Computed values

Within r2SCAN+U, V$_{4}$O$_{7}$F$_{6}$ (R3) is found to have a formation energy from the elements of -2.5 eV atom⁻¹.
Within r2SCAN+rVV10, BaNi6C2 (Fd-3m) is found to have a formation energy from the elements of 0.0 eV atom⁻¹.
ZnMn2O4 (I41/amd) was studied in r2SCAN+U+rVV10, where its formation energy from the elements equals -2.0 eV atom⁻¹. Experiment gives it a formation enthalpy of -1337 kJ/mol (hetaerolite, 298.15 K).
Cr(OH)F2·H2O (Cc) was studied in r2SCAN+U+rVV10, where its formation energy from the elements equals -1.9 eV atom⁻¹.
Within r2SCAN+rVV10, PbGeO$_{3}$ (lead metagermanate) (P-31c) is found to have a formation energy from the elements of -1.7 eV atom⁻¹.
Within r2SCAN+rVV10, Cs$_{2}$HfO$_{3}$ (Cmcm) is found to have a formation energy from the elements of -2.7 eV atom⁻¹.
cubic perovskite TlCoF$_{3}$ was studied in r2SCAN+U, where its formation energy from the elements equals -2.2 eV atom⁻¹.
Within r²SCAN, Mn5FeSi2 (P-4m2) is found to have a formation energy from the elements of -0.2 eV atom⁻¹.